First-principles data

formula  case  functional  remark  result
lone H2O molecule on free-standing 2D h-BN with an 16-atom vacancy of four rings in a pyrene arrangement, the pore rim of 10 atoms each carrying one H  relaxed defect asymmetric between its two sides, one designated the upper  HSE06-D3(BJ) on r2SCAN+rVV10 geometries  r2SCAN+rVV10 missed its lab check on the few such cases measured  physisorption energy on the upper side, negative if bound -0.320 eV
OH-functionalized Si(111) surface with one group bonded to each top-layer Si  band of the O-H stretch of weakly hydrogen-bonded OH bonded to Si (mixed with the O-H stretch of OH bonded to Si; one mode per cell) at the reacting site after the step O-H* + SiMe3(NMe2) → O-SiMe3* + HNMe2, in-plane cell area of 1.2 nm²  DFT-PBEsol  an idealized termination; the product may have lower forms  vibrational frequency in the harmonic approximation 3626 1/cm
freestanding (011)-oriented ZrO2 thin film 8 cation layers thick, cut from the ferroelectric orthorhombic Pca2_1 phase  P along c, 1 F⁻ adsorbed on the P+ surface and 1 F substituting for O on the P− surface per 38 Å²  r2SCAN on r2SCAN+rVV10 geometries  not checked against measurements; the bare film is only metastable  reaction energy per pair of surface charges added to the bare film, consuming HF and releasing H2O (negative = favorable) -3.762 eV
Ge–Ge oxidation by H2O2(aq) in the GeH2(GeH3)-GeH3 cluster model of Ge  one-step oxidation at an etchant concentration of 1 mol/L, without further explicit waters  ωB97M-V/C-PCM//B3LYP-D4  this method missed its lab check; the change with temperature is unreliable; a closed shell was kept, though an open one is lower; B3LYP-D4 and ωB97M-V disagree, so the saddle may be misplaced; probably too high, as this functional overestimates saddles with a long O-O bond; ωB97M-V's barriers for Ge and SiGe are far above those from measured etch rates  log10 of the per-bond transition state theory rate in s⁻¹ at 80 °C in 1 M etchant -16.8
single Mg atom adsorbed at an A-type, square-microfaceted step of Al(111)  -  transition-state theory on PBEsol with r2SCAN+rVV10's prefactor  the same calculation in r2SCAN+rVV10 missed its lab check on barriers; the prefactor is assumed, and may be tenfold off; only a scale, as the barrier is under 3 kT  interlayer mass-transport rate per path, exchange mechanism, downward, at 250 °C 1.3e+11 s⁻¹; interlayer mass-transport rate per path, exchange mechanism, downward, at 400 °C 2.2e+11 s⁻¹
SiH2CH3 adsorbed on a MnP-type RhSi(011) slab (axes b < a < c), Si-terminated and precovered with 12.6 Si per nm²  in-plane cell area 1.58 nm²  rev-vdW-DF2  the search may have missed a lower arrangement of the layer  shortest Si_ads–Si_surf distance 2.36 Å; intra-adsorbate C–H bond length 1.10 Å; intra-adsorbate C–Si bond length 1.88 Å; intra-adsorbate Si–H bond length 1.50 Å
amorphous oxide with a metal composition of In:Ga:Zn = 2:1:2  Zn atom (bonded to 4 O and 1 H; to 5 O without the defect; 1.67 Å from the defect) at an O vacancy holding one H (charge -1; as H on metal; the missing O was bonded to 1 Ga and 3 Zn; nearest metals Zn at 1.7 Å, Ga at 2.1 Å, Zn at 2.5 Å, Zn at 2.8 Å and In at 2.8 Å)  DFT-r2SCAN  such values missed their lab check; a learned potential made the glass; it may ionize in a larger cell; metals trap two of the electrons, and in HSE06 such forms are almost never as stable as charge +1  C_Q(⁶⁷Zn) 24.3 MHz; electric-field-gradient (EFG) asymmetry η 0.55
Ga on Si's site near the interface of Si3N4 on the polar faces of GaN  5.6 Å into the amorphous Si3N4 from interface 1, the Ga face, (0001), of GaN against Si3N4, at a site bonded to 4 N  DFT-HSE06  one site in one model; includes a wider rearrangement of the stack; involves a charge at which the stack's own anions bond to each other; its depth differs with its charge; this method missed its lab check  spacing of the (q/q−1) and (q+1/q) charge transition levels, U_eff = ε(q/q−1) − ε(q+1/q), at q = 0 -0.05 eV
reaction Ni(iPr-dad)2* → Ni(CH3CH(CH3)NCHCHNC(CH3)CH3)(iPr-dad)* + H* on Al/Ni-terminated NiAl(110) precovered with 7.3 CH3 per nm²  1.64 nm² cell, iPr-dad: 1,4-diisopropyl-1,4-diazabutadiene  harmonic transition-state theory on RPBE//rev-vdW-DF2  the barrier may be too high, as the path starts above the reactants' lowest state; may be too fast, as any rise to the separated fragments isn't counted  log10(reaction probability per collision from the gas) at 300 °C, site blocking by the layer ignored -32.1
freestanding (001)-oriented Hf0.5Zr0.5O2 thin film 6 cation layers thick, cut from the ferroelectric orthorhombic Pca2_1 phase  polar axis c, Hf and Zr in alternating planes, 1×2 cell, with 2 OH⁻ on the positive face and 2 H⁺ on the negative face, doped with 2 Sm for Hf and 1 O vacancy per 53 Å² cell, dopants in the outermost cation layer at the positive face  r2SCAN+rVV10  this method missed its lab check; includes a lasting rearrangement of the host; the doped film is only metastable with the dopants in the middle; includes a rearrangement of a face with the dopants in the middle  E_seg (vs. film center, < 0 favorable) -0.495 eV per Sm
La-substituted m-phase Hf0.25Zr0.75O2 (P21/c) with a La cation fraction of 12.5% and a compensating O-vacancy fraction of 3.12%  unstressed, disorder represented by a single Zr21Hf7La4O62 quasirandom cell  r2SCAN+rVV10  not checked against measurements  shortest pseudocubic lattice parameter 5.203 Å; intermediate pseudocubic lattice parameter 5.262 Å; longest pseudocubic lattice parameter 5.344 Å
adsorbate-free Pd(111)  C atom (in CH3; bonded to 3 H, and to Pd of the surface; one of 2 alike) of reacted GaMe3 (split into CH3Ga (on Pd) and 2 × CH3 (on Pd)), surface coverage 0.95 nm⁻²  r2SCAN ΔSCF on r2SCAN+rVV10 geometries  its lab check passed, but had no case like this; other products may be lower  C 1s core-level binding energy (CLBE, Fermi-level reference, aligned to one measured peak) 282.86 eV